Calculated properties

cubic tantalum monocarbide, N substitutional on C (NC), 1 in 16 by r²SCAN (remark: doubtful: it includes the strain energy of another functional's geometry) => substitution energy -0.9 eV
Ta4W2CN5 (Pm), S substitutional on N (SN) (site 5 of 5), 1 in 10 by revTPSS (remark: doubtful: it includes the strain energy of another functional's geometry) => substitution energy 2.7 eV